Relaxed structures from a DFT study of Se on As's site in InAl3As4 (P-43m)

They can include metastable forms and reference structures, such as a clean host or a free molecule. Learned potentials proposed many of the starting structures, and made any amorphous part.

A periodic cell (Al18As23In6Se, charge +1), relaxed in r2SCAN:
48
Lattice="-5.7807 -5.7807 5.7807 -5.7807 5.7807 5.7807 -5.7807 0 -11.5614" pbc="T T T"
As -7.295 -1.511 -10.03
As -7.282 1.491 -7.282
Al -8.621 -2.848 -5.823
In -5.775 -0.004 -5.766
Al -8.665 2.888 -5.775
Se -10.066 -4.283 -4.292
As -7.286 -1.514 -4.26
As -10.053 1.505 -4.278
Al -8.666 0.012 -2.894
Al -2.895 0.001 -2.892
Al -11.551 2.887 -2.891
Al -11.601 -2.849 -2.849
As -7.283 -4.259 -1.514
As -15.807 -1.509 -1.517
As -10.031 -1.519 -1.519
As -4.273 -1.502 -1.506
As -13.058 1.491 -1.507
As -7.284 1.509 -1.508
As -10.061 4.282 -1.508
Al -8.67 -2.901 0.012
In -11.532 -0.004 -0.008
In -5.786 -0.002 -0.004
Al -8.657 2.898 -0.003
As -10.063 -4.272 1.514
As -13.056 -1.499 1.488
As -7.285 -1.508 1.503
As -10.04 1.505 1.494
As -4.284 1.502 1.507
As -7.285 4.286 1.506
Al -11.562 -2.884 2.9
Al -5.774 -2.891 2.873
Al -14.401 -0.035 2.929
Al -8.664 0 2.887
Al -2.905 0.006 2.895
Al -11.538 2.884 2.883
Al -5.784 2.894 2.884
As -7.295 -4.249 4.267
As -10.052 -1.5 4.272
As -4.29 -1.508 4.281
As -7.286 1.514 4.269
In -5.865 5.698 5.694
Al -8.69 -2.89 5.787
In -11.564 -0.004 5.773
In -5.785 0.019 5.774
Al -8.673 2.891 5.773
As -7.281 -1.506 7.269
As -10.055 1.505 7.275
Al -8.666 0.008 8.654

A periodic cell (Al18As23In6Se, charge -1), relaxed in r2SCAN with forces of up to 0.12 eV/Å left:
48
Lattice="-5.7807 -5.7807 5.7807 -5.7807 5.7807 5.7807 -5.7807 0 -11.5614" pbc="T T T"
As -7.286 -1.512 -9.919
Al -8.663 0.022 -8.652
As -10.04 -1.497 -7.29
As -7.253 1.501 -7.26
Al -8.67 -2.886 -5.787
In -5.76 -0.013 -5.769
Al -8.637 2.893 -5.761
Se -10.124 -4.323 -4.34
As -13.063 -1.489 -4.26
As -7.299 -1.517 -4.276
As -10.061 1.498 -4.287
Al -11.567 -2.883 -2.886
Al -14.444 0.021 -2.888
Al -8.667 0.016 -2.902
Al -11.54 2.889 -2.862
Al -2.81 0.009 -2.814
As -7.316 -4.258 -1.521
As -15.708 -1.503 -1.492
As -10.04 -1.514 -1.527
As -4.279 -1.508 -1.514
As -13.051 1.502 -1.481
As -7.277 1.511 -1.519
As -10.032 4.284 -1.508
Al -8.687 -2.896 0.011
In -11.55 -0.017 -0.006
In -5.768 -0.001 -0.023
Al -8.645 2.894 -0.005
As -10.045 -4.294 1.525
As -13.056 -1.489 1.519
As -7.279 -1.492 1.474
As -10.047 1.5 1.495
As -4.288 1.506 1.511
As -7.277 4.283 1.494
Al -11.546 -2.886 2.891
Al -5.76 -2.854 2.865
Al -14.46 0.023 2.879
Al -8.65 -0.016 2.898
Al -11.561 2.888 2.887
Al -5.762 2.943 2.937
As -7.273 -4.119 4.284
As -10.07 -1.485 4.284
As -7.276 1.491 4.277
In -6.54 5.03 5.031
Al -8.687 -2.852 5.803
In -11.588 0.007 5.767
In -5.795 -0.032 5.759
Al -8.619 2.941 5.79
As -10.056 1.507 7.258

A periodic cell (Al18As23In6Se, charge -1), relaxed in r2SCAN:
48
Lattice="-5.7807 -5.7807 5.7807 -5.7807 5.7807 5.7807 -5.7807 0 -11.5614" pbc="T T T"
As -7.143 1.473 -7.345
Al -8.576 -2.653 -5.87
Al -8.56 2.855 -5.859
In -11.51 0.024 -5.798
In -5.625 0.028 -5.772
In -10.858 5.233 -5.137
Se -10.016 -3.783 -4.306
As -7.197 -1.406 -4.288
As -10.017 1.54 -4.299
Al -8.621 0.059 -2.896
Al -11.592 2.863 -2.863
Al -11.585 -2.661 -2.846
Al -2.738 0.031 -2.795
As -4.254 -1.52 -1.543
As -9.993 -1.423 -1.468
As -13.097 1.486 -1.462
As -7.213 1.506 -1.472
As -10.037 4.196 -1.47
Al -8.602 -2.923 -0.05
In -11.541 0.024 0.039
In -5.713 -0.04 0.016
Al -8.63 2.87 0.034
As -9.915 -4.281 1.54
As -12.965 -1.584 1.482
As -7.246 -1.542 1.499
As -10.029 1.503 1.536
As -4.223 1.525 1.463
As -7.251 4.279 1.499
Al -14.67 -0.2 2.616
Al -2.827 0.031 2.819
Al -5.751 2.877 2.849
Al -5.799 -2.965 2.944
Al -11.462 -2.921 2.897
Al -8.636 -0.028 2.879
Al -11.579 2.87 2.887
As -13.165 1.398 4.118
As -4.253 -1.429 4.186
As -7.258 1.502 4.247
As -9.981 -1.532 4.283
As -7.032 -4.449 4.482
Al -8.542 -2.95 5.728
In -11.59 -0.013 5.693
Al -8.681 2.867 5.743
As -10.099 1.499 7.23
As -7.298 -1.414 7.258
As -7.325 4.21 7.277
Al -8.713 0.035 8.643
As -9.979 -1.578 9.969

A periodic cell (Al36As47In12Se, charge +1), relaxed in r2SCAN:
96
Lattice="5.7807 11.5614 5.7807 5.7807 5.7807 -11.5614 -5.7807 11.5614 -5.7807" pbc="T T T"
As 1.489 15.837 -13.062
Al 2.893 14.447 -11.557
In -0.003 17.346 -11.54
Al 2.886 20.222 -11.548
As 4.282 10.055 -10.08
As 1.505 13.059 -10.057
As -1.509 15.827 -10.058
As 4.279 15.834 -10.062
As 4.278 21.612 -10.064
As 1.509 18.842 -10.045
Al 2.892 11.552 -8.671
Al 5.782 14.449 -8.672
Al 0.005 14.45 -8.672
Al 2.892 17.327 -8.67
Al 0 20.228 -8.671
Al 5.776 20.224 -8.673
Al 2.888 23.105 -8.674
Al 5.788 25.994 -8.673
Al 5.733 8.716 -8.626
As 4.272 7.272 -7.294
As 1.507 10.046 -7.292
As 7.294 10.046 -7.291
As -1.51 13.053 -7.292
As 4.27 13.068 -7.298
As 1.501 15.832 -7.281
As 7.281 15.838 -7.283
As 4.264 18.847 -7.296
As 1.501 21.611 -7.285
As 7.279 21.611 -7.287
As 4.266 24.628 -7.301
Al 2.893 8.669 -5.778
In 0.024 11.565 -5.786
In 5.774 11.566 -5.788
Al 2.893 14.448 -5.783
Al 8.658 14.437 -5.787
Al -2.842 14.496 -5.83
In -0.003 17.347 -5.791
In 5.771 17.346 -5.787
Al 2.886 20.225 -5.783
Al 8.652 20.228 -5.776
In 5.774 23.125 -5.788
As 1.507 7.278 -4.279
As -1.497 10.057 -4.295
As 4.284 10.052 -4.284
Se -4.278 13.056 -4.28
As 1.519 13.061 -4.274
As 7.289 13.056 -4.274
As -1.507 15.828 -4.27
As 4.279 15.831 -4.284
As 10.052 15.824 -4.265
As 1.509 18.837 -4.275
As 7.282 18.845 -4.272
As 4.275 21.613 -4.283
Al 2.893 5.771 -2.891
Al 0.006 8.666 -2.89
Al 2.895 11.546 -2.892
Al 0.016 14.442 -2.898
Al 5.779 14.444 -2.896
Al 2.89 17.324 -2.895
Al 8.656 17.335 -2.894
Al -0.005 20.219 -2.906
Al 5.774 20.229 -2.892
Al 2.889 23.116 -2.908
Al -2.84 11.502 -2.843
As 1.486 4.273 -1.501
As -1.521 7.292 -1.523
As 4.266 7.287 -1.513
As 1.503 10.053 -1.505
As -1.516 13.078 -1.519
As 4.268 13.066 -1.519
As 1.501 15.831 -1.506
As 7.282 15.832 -1.509
As -1.511 18.848 -1.513
As 4.263 18.848 -1.516
As 1.519 21.605 -1.512
In -0.004 5.81 -0.007
Al 2.892 8.669 -0.001
In 0 11.556 -0.004
In 5.778 11.565 -0.012
Al 2.89 14.443 -0.007
Al 8.671 14.447 -0.008
In -0.003 17.34 -0.006
In 5.777 17.344 -0.009
Al 2.89 20.213 0.006
As 1.509 7.289 1.506
As 4.281 10.057 1.496
As 1.503 13.068 1.501
As 7.291 13.064 1.5
As 4.277 15.831 1.495
As 1.51 18.837 1.508
Al 2.887 5.782 2.884
Al 2.878 11.545 2.875
Al 5.787 14.448 2.869
Al 2.89 17.322 2.888
As 4.256 13.089 4.254
In 5.689 11.48 5.686

A periodic cell (Al36As47In12Se, charge -1), relaxed in r2SCAN:
96
Lattice="5.7807 11.5614 5.7807 5.7807 5.7807 -11.5614 -5.7807 11.5614 -5.7807" pbc="T T T"
Se 1.417 18.776 -15.918
Al 2.877 17.367 -14.46
Al 0.006 14.459 -14.42
Al 2.905 23.114 -14.431
As 4.266 13.083 -13.069
As 1.516 15.865 -13.059
As 4.256 18.873 -13.081
As 4.27 24.629 -13.067
In -0.003 17.357 -11.553
In 5.785 17.379 -11.553
In 5.771 23.133 -11.567
Al 2.893 8.702 -11.543
In 5.787 11.598 -11.549
Al 2.898 14.471 -11.549
Al 2.894 20.247 -11.544
As 1.505 13.069 -10.052
As -1.5 15.842 -10.053
As 4.286 15.854 -10.057
As 4.294 10.075 -10.044
As 7.304 13.086 -10.032
As 7.308 18.833 -10.03
As 1.513 18.855 -10.043
As 4.285 21.626 -10.043
As 7.286 24.643 -10.049
Al -0.003 8.672 -8.665
Al 5.788 8.67 -8.673
Al -2.856 11.571 -8.672
Al 2.897 11.566 -8.651
Al 0.014 14.47 -8.656
Al 2.904 17.349 -8.659
Al 0.012 20.247 -8.656
Al 5.798 20.231 -8.669
Al 2.888 23.127 -8.667
Al 8.667 23.123 -8.669
Al 2.883 5.789 -8.629
Al 5.777 14.47 -8.649
Al 8.747 17.336 -8.589
As 4.278 7.312 -7.279
As 7.282 10.044 -7.289
As 1.503 10.06 -7.274
As -1.505 13.092 -7.277
As 4.269 13.077 -7.275
As 7.266 15.846 -7.268
As 1.513 15.852 -7.271
As 4.274 18.869 -7.282
As 10.066 18.995 -7.271
As 1.518 21.624 -7.273
As 7.287 21.631 -7.278
As 4.271 24.634 -7.282
In 10.797 16.579 -6.538
Al 2.889 2.892 -5.778
Al -2.868 8.678 -5.768
Al 2.899 8.689 -5.759
In 0.003 11.576 -5.777
In 5.79 11.576 -5.769
Al -2.898 14.45 -5.766
Al 2.901 14.466 -5.763
Al 8.736 14.522 -5.766
In 5.774 17.349 -5.779
In 0.005 17.357 -5.767
Al 2.888 20.228 -5.759
In 5.77 23.124 -5.791
As 1.503 7.29 -4.269
As -1.503 10.083 -4.261
As 4.284 10.073 -4.262
As 1.514 13.075 -4.263
As 7.307 13.079 -4.284
As -1.513 15.825 -4.274
As 4.284 15.844 -4.258
As 1.492 18.858 -4.251
As 7.294 18.856 -4.263
As 4.289 21.626 -4.276
As 10.057 15.857 -4.129
Al 0.012 2.922 -2.882
Al 2.904 5.786 -2.877
Al 0.005 8.691 -2.875
Al 2.896 11.568 -2.87
Al 5.796 14.447 -2.887
Al 0.011 14.465 -2.881
Al 2.889 17.346 -2.887
Al 0.01 20.3 -2.822
As 1.513 4.294 -1.48
As 4.28 7.297 -1.507
As 1.501 10.071 -1.489
As 4.274 13.088 -1.502
As 1.514 15.844 -1.492
As 7.278 15.846 -1.486
As 4.273 18.855 -1.504
As 1.645 21.636 -1.501
Al 2.909 8.69 0.005
In 5.777 11.568 -0.003
Al 2.888 14.45 0.022
In 5.765 17.344 -0.005
As 4.29 10.067 1.493
As 7.292 13.076 1.519
As 4.278 15.851 1.512

A periodic cell (Al18As23In6Se, charge +1), relaxed in HSE06:
48
Lattice="-5.7807 -5.7807 5.7807 -5.7807 5.7807 5.7807 -5.7807 0 -11.5614" pbc="T T T"
As -7.292 -1.505 -10.034
As -7.278 1.487 -7.275
Al -8.622 -2.847 -5.821
In -5.774 -0.007 -5.769
Al -8.665 2.889 -5.774
Se -10.072 -4.287 -4.297
As -7.283 -1.508 -4.264
As -10.058 1.501 -4.283
Al -8.666 0.015 -2.893
Al -2.895 0.003 -2.891
Al -11.552 2.887 -2.891
Al -11.603 -2.849 -2.849
As -7.279 -4.263 -1.507
As -15.809 -1.507 -1.515
As -10.033 -1.517 -1.517
As -4.275 -1.499 -1.503
As -13.054 1.488 -1.5
As -7.28 1.505 -1.501
As -10.063 4.284 -1.506
Al -8.67 -2.9 0.013
In -11.531 -0.007 -0.011
In -5.785 -0.005 -0.007
Al -8.657 2.898 -0.002
As -10.068 -4.276 1.509
As -13.053 -1.493 1.485
As -7.282 -1.502 1.499
As -10.046 1.501 1.489
As -4.29 1.498 1.502
As -7.282 4.292 1.503
Al -11.563 -2.884 2.9
Al -5.776 -2.892 2.873
Al -14.402 -0.032 2.93
Al -8.664 0.003 2.888
Al -2.905 0.009 2.896
Al -11.54 2.884 2.883
Al -5.785 2.894 2.884
As -7.291 -4.252 4.274
As -10.054 -1.497 4.274
As -4.292 -1.505 4.283
As -7.282 1.511 4.276
In -5.864 5.695 5.691
Al -8.691 -2.889 5.788
In -11.563 -0.007 5.771
In -5.784 0.016 5.772
Al -8.673 2.892 5.775
As -7.277 -1.5 7.266
As -10.061 1.501 7.27
Al -8.666 0.01 8.654

A periodic cell (Al18As23In6Se, charge -1), relaxed in HSE06:
48
Lattice="-5.7807 -5.7807 5.7807 -5.7807 5.7807 5.7807 -5.7807 0 -11.5614" pbc="T T T"
As -7.285 -1.509 -9.92
Al -8.67 0.022 -8.654
As -10.036 -1.504 -7.282
As -7.251 1.504 -7.271
Al -8.677 -2.893 -5.768
In -5.757 -0.002 -5.771
Al -8.633 2.89 -5.76
Se -10.148 -4.346 -4.364
As -13.054 -1.498 -4.257
As -7.293 -1.511 -4.277
As -10.068 1.498 -4.292
Al -11.548 -2.89 -2.892
Al -14.44 0.02 -2.891
Al -8.669 0.019 -2.905
Al -11.544 2.887 -2.863
Al -2.805 0.009 -2.812
As -7.308 -4.262 -1.518
As -15.704 -1.503 -1.489
As -10.041 -1.507 -1.521
As -4.274 -1.509 -1.518
As -13.059 1.507 -1.476
As -7.279 1.509 -1.518
As -10.034 4.291 -1.515
Al -8.685 -2.898 0.011
In -11.55 -0.008 -0.001
In -5.764 -0.002 -0.024
Al -8.65 2.897 -0.009
As -10.045 -4.293 1.525
As -13.062 -1.48 1.522
As -7.279 -1.493 1.473
As -10.044 1.5 1.5
As -4.291 1.503 1.506
As -7.282 4.277 1.498
Al -11.551 -2.887 2.887
Al -5.758 -2.855 2.865
Al -14.469 0.04 2.873
Al -8.648 -0.018 2.902
Al -11.56 2.889 2.888
Al -5.761 2.946 2.939
As -7.266 -4.121 4.287
As -10.075 -1.488 4.283
As -7.277 1.498 4.277
In -6.534 5.029 5.033
Al -8.686 -2.854 5.803
In -11.584 0.003 5.777
In -5.796 -0.032 5.758
Al -8.62 2.944 5.792
As -10.056 1.502 7.261

A periodic cell (Al18As23In6Se, net moment 1 μB), relaxed in HSE06:
48
Lattice="-5.7807 -5.7807 5.7807 -5.7807 5.7807 5.7807 -5.7807 0 -11.5614" pbc="T T T"
As -7.309 -1.524 -10.03
As -7.282 1.488 -7.286
Al -8.624 -2.836 -5.826
In -5.785 -0.016 -5.783
Al -8.665 2.887 -5.778
Se -10.088 -4.291 -4.315
As -7.284 -1.515 -4.265
As -10.073 1.488 -4.3
Al -11.608 -2.837 -2.856
Al -8.683 0.008 -2.91
Al -2.892 0.004 -2.893
Al -11.552 2.887 -2.891
Al -5.789 2.87 -2.889
As -7.3 -4.282 -1.525
As -15.808 -1.522 -1.529
As -10.036 -1.523 -1.519
As -4.285 -1.502 -1.514
As -13.065 1.489 -1.509
As -7.295 1.492 -1.509
As -10.06 4.277 -1.51
Al -8.674 -2.922 0.005
In -11.552 -0.018 -0.026
In -5.786 0.001 -0.01
Al -8.667 2.873 -0.004
As -10.072 -4.288 1.5
As -13.058 -1.504 1.486
As -7.293 -1.502 1.489
As -10.062 1.487 1.485
As -4.292 1.495 1.502
As -7.29 4.285 1.49
Al -5.792 -2.896 2.858
Al -14.431 -0.035 2.897
Al -8.667 0.009 2.888
Al -2.906 -0.007 2.891
Al -11.548 2.861 2.883
Al -5.798 2.896 2.876
As -7.294 -4.26 4.273
As -10.066 -1.503 4.26
As -4.292 -1.518 4.26
As -7.281 1.504 4.275
In -5.878 5.649 5.679
Al -8.707 -2.892 5.774
In -11.568 -0.004 5.763
In -5.792 -0.025 5.759
Al -8.681 2.893 5.761
As -7.299 -1.509 7.263
As -10.065 1.498 7.264
Al -8.673 -0.003 8.649

A periodic cell (Al18As23In6Se, charge +1), relaxed in DD-RSH-CAM:
48
Lattice="-5.7807 -5.7807 5.7807 -5.7807 5.7807 5.7807 -5.7807 0 -11.5614" pbc="T T T"
As -7.295 -1.511 -10.03
As -7.282 1.491 -7.282
Al -8.621 -2.848 -5.823
In -5.775 -0.004 -5.766
Al -8.665 2.888 -5.775
Se -10.066 -4.283 -4.292
As -7.286 -1.514 -4.26
As -10.053 1.505 -4.278
Al -8.666 0.012 -2.894
Al -2.895 0.001 -2.892
Al -11.551 2.887 -2.891
Al -11.601 -2.849 -2.849
As -7.283 -4.259 -1.514
As -15.807 -1.509 -1.517
As -10.031 -1.519 -1.519
As -4.273 -1.502 -1.506
As -13.058 1.491 -1.507
As -7.284 1.509 -1.508
As -10.061 4.282 -1.508
Al -8.67 -2.901 0.012
In -11.532 -0.004 -0.008
In -5.786 -0.002 -0.004
Al -8.657 2.898 -0.003
As -10.063 -4.272 1.514
As -13.056 -1.499 1.488
As -7.285 -1.508 1.503
As -10.04 1.505 1.494
As -4.284 1.502 1.507
As -7.285 4.286 1.506
Al -11.562 -2.884 2.9
Al -5.774 -2.891 2.873
Al -14.401 -0.035 2.929
Al -8.664 0 2.887
Al -2.905 0.006 2.895
Al -11.538 2.884 2.883
Al -5.784 2.894 2.884
As -7.295 -4.249 4.267
As -10.052 -1.5 4.272
As -4.29 -1.508 4.281
As -7.286 1.514 4.269
In -5.865 5.698 5.694
Al -8.69 -2.89 5.787
In -11.564 -0.004 5.773
In -5.785 0.019 5.774
Al -8.673 2.891 5.773
As -7.281 -1.506 7.269
As -10.055 1.505 7.275
Al -8.666 0.008 8.654

A periodic cell (Al18As23In6Se, charge -1), relaxed in DD-RSH-CAM:
48
Lattice="-5.7807 -5.7807 5.7807 -5.7807 5.7807 5.7807 -5.7807 0 -11.5614" pbc="T T T"
As -7.285 -1.51 -9.916
Al -8.671 0.023 -8.653
As -10.033 -1.507 -7.283
As -7.252 1.507 -7.274
Al -8.683 -2.899 -5.765
In -5.761 -0.004 -5.772
Al -8.632 2.888 -5.757
Se -10.157 -4.354 -4.372
As -13.056 -1.5 -4.254
As -7.297 -1.517 -4.275
As -10.067 1.497 -4.292
Al -11.545 -2.896 -2.897
Al -14.44 0.02 -2.892
Al -8.668 0.019 -2.905
Al -11.54 2.886 -2.861
Al -2.808 0.015 -2.814
As -7.313 -4.26 -1.523
As -15.701 -1.503 -1.488
As -10.038 -1.511 -1.527
As -4.266 -1.51 -1.52
As -13.063 1.509 -1.478
As -7.28 1.51 -1.518
As -10.03 4.29 -1.516
Al -8.686 -2.899 0.009
In -11.55 -0.009 -0.005
In -5.764 -0.005 -0.025
Al -8.65 2.897 -0.007
As -10.047 -4.29 1.525
As -13.065 -1.479 1.524
As -7.282 -1.494 1.475
As -10.043 1.499 1.5
As -4.288 1.503 1.506
As -7.284 4.276 1.506
Al -11.553 -2.886 2.887
Al -5.756 -2.853 2.863
Al -14.475 0.045 2.867
Al -8.646 -0.015 2.904
Al -11.559 2.888 2.888
Al -5.755 2.946 2.937
As -7.266 -4.117 4.287
As -10.072 -1.489 4.28
As -7.276 1.507 4.277
In -6.52 5.045 5.048
Al -8.687 -2.852 5.805
In -11.588 0.001 5.775
In -5.798 -0.033 5.756
Al -8.621 2.944 5.796
As -10.057 1.501 7.261

A periodic cell (Al18As23In6Se, net moment 1 μB), relaxed in DD-RSH-CAM:
48
Lattice="-5.7807 -5.7807 5.7807 -5.7807 5.7807 5.7807 -5.7807 0 -11.5614" pbc="T T T"
As -7.312 -1.53 -10.027
As -7.286 1.491 -7.293
Al -8.624 -2.837 -5.828
In -5.787 -0.013 -5.781
Al -8.665 2.886 -5.779
Se -10.083 -4.287 -4.31
As -7.287 -1.521 -4.262
As -10.068 1.492 -4.295
Al -11.607 -2.836 -2.856
Al -8.683 0.006 -2.911
Al -2.892 0.001 -2.893
Al -11.551 2.887 -2.891
Al -5.788 2.87 -2.889
As -7.304 -4.278 -1.531
As -15.806 -1.525 -1.531
As -10.035 -1.526 -1.521
As -4.283 -1.504 -1.516
As -13.069 1.493 -1.516
As -7.299 1.495 -1.516
As -10.059 4.274 -1.512
Al -8.674 -2.923 0.004
In -11.553 -0.015 -0.023
In -5.787 0.004 -0.007
Al -8.667 2.873 -0.005
As -10.067 -4.284 1.505
As -13.062 -1.51 1.489
As -7.297 -1.508 1.492
As -10.057 1.491 1.49
As -4.287 1.499 1.507
As -7.294 4.279 1.494
Al -5.791 -2.895 2.858
Al -14.431 -0.037 2.896
Al -8.667 0.006 2.887
Al -2.906 -0.009 2.89
Al -11.546 2.861 2.883
Al -5.797 2.896 2.876
As -7.298 -4.256 4.266
As -10.064 -1.505 4.258
As -4.29 -1.52 4.258
As -7.285 1.508 4.268
In -5.88 5.652 5.681
Al -8.707 -2.893 5.773
In -11.569 -0.001 5.766
In -5.793 -0.022 5.761
Al -8.681 2.892 5.759
As -7.303 -1.515 7.266
As -10.06 1.502 7.269
Al -8.673 -0.006 8.649
